First-principles data

PBEsol gives LaBr2I (P21/m) a bulk modulus of 29 GPa.
HLE17 predicts that ZnSiAsP (I212121) (1 + 1 superlattice) has a hole mass (harmonic mean over directions) of 0.331 m_e.
MACE-MPA-0 (machine-learned potential) predicts that cubic perovskite BaNbO3 (Pm-3m, no. 221) has an energy of formation of -2.91 eV per atom.
SCAN gives TiIrRhZn (F-43m, no. 216) (remark: doubtful: it includes the strain energy of another functional's geometry) an energy of formation of -0.87 eV per atom.
PBEsol gives Mn4BC (Pbcm, no. 57) (2/2 superlattice) a density of 8.005 g/cm³, a mean distance to the nearest neighbour of 2.082 Å, a lattice constant a of 9.727 Å, a lattice constant b of 4.862 Å, a lattice constant c of 4.256 Å and a mean distance from B to its 10 nearest neighbours of 2.129 Å.
r²SCAN predicts that USbTe (P4/nmm, no. 129) has an energy of formation of -0.96 eV per atom.
r²SCAN gives MoGeO2 (R-3m, no. 166) a density of states within about 0.4 eV of the Fermi level of 0.326 states/eV per atom.
EAM (force field) predicts that NiAuAg2 (R3m, no. 160) has a shear modulus (Hill average) of 35.43 GPa, a Young's modulus (Hill average) of 96.85 GPa, an elastic constant C11 of 186.7 GPa, an elastic constant C12 of 100.2 GPa, an elastic constant C13 of 83.41 GPa and an elastic constant C33 of 183.5 GPa.
HSE06 predicts that Ti2Co2SiGe (Pmc2_1, no. 26) (4/4 superlattice) has an energy of formation of -0.57 eV per atom.
PBEsol predicts that MgHgCd2Se4 (P222_1, no. 17) (2/2 superlattice) has a hole mass (harmonic mean over directions) of 0.170 m_e.
PET-OMAD-S (machine-learned potential) gives Ti2GaN (P63/mmc) an energy of formation of -1.36 eV per atom.
r²SCAN predicts that FeCo2Ga (Fm-3m, no. 225) has a net moment of 1.29 μB per atom. Experiment gives FeCo2Ga (Fm-3m) a saturation moment per atom of 1.3 μB (low temperature compared to Tc, SQUID magnetometry).